Calculated properties

Compound, Symmetry, Theory, Result
Ta5MoN6, P-31m, DFT (PBE), cell parameter a 5.043 Å; unit cell dimension c 5.874 Å; calculated density 13.92 g/cc; average nearest-neighbor distance 2.229 Å
PdPtNi6, Pmm2, revPBE, calculated electronic band gap 0.0 eV